Computed values

When the lithium calcium indium oxide LiCa2InO4 in P4/mmm is calculated with PBE, the formation energy per atom is -1.95 eV atom⁻¹.
When Mn2O6PSb in Cmcm is calculated with PBE+U, the volume is 13.8 Å3/atom.
When the niobium vanadium oxide NbVO4 in I4_1md (-3% strain applied along the [001] axis) is calculated with PBE, the mean density of states in a window of roughly ±0.4 eV centred on E_F is 0.381 states/eV per atom, the spin polarisation near the Fermi level is 64.40 % and the max. atomic spin moment m_s is 1.564 Bohr magnetons.
When LiNi3Cu3Ga in Amm2 (on the lattice of LiNi3Cu3Sn) is calculated with PBEsol, the mean density of states in a window of roughly ±0.2 eV centred on E_F is 0.582 states/eV per atom.
When SSe2Sn3 in P-3m1 is calculated with PBEsol, the min. optical phonon freq. at Γ (imag. as negative) is 38.86 cm^-1.
We ran PBE on CoPtNi2Al4 in I4/mmm (-1% biaxial strain in the (001) plane) and found that its a is 5.875 Å, its c is 5.896 Å, its density is 7.824 g/cm3, its average nearest-neighbor distance ⟨d_NN⟩ is 2.547 Å, its minimum first-shell distance around Co is 2.547 Å and its first-shell Co bond distance (max.) is 2.547 Å.
We ran MACE-MPA-0 (machine-learned potential) on the barium strontium hafnium oxide BaSrHf2O6 in Imm2 (remark: without LO-TO splitting) and found that its maximum zone-center phonon frequency (no LO-TO splitting) is 768 cm^-1.
When AsBa2BiCd2F2 in P4mm ((001)-plane biaxial strain: -1%) is calculated with PBE, the theoretical electronic band gap is 0.56 eV.